Simulation summary

When Mn₂V [No. 139] is calculated with DFT-r2SCAN, the density of states within about 0.2 eV of the Fermi level is 1.053 states/eV per atom and the mean Fermi velocity is 3.344 10⁵ m/s.

We ran optB88-vdW on Au₃V [No. 221] and found that its density of states within about 0.2 eV of the Fermi level is 0.902 states/eV per atom, its mean Fermi velocity is 3.022 10⁵ m/s, its spin polarisation near the Fermi level is 44.84 %, its shear modulus (Hill average) is 20.88 GPa, its Young's modulus (Hill average) is 59.59 GPa and its elastic constant C11 is 149.1 GPa.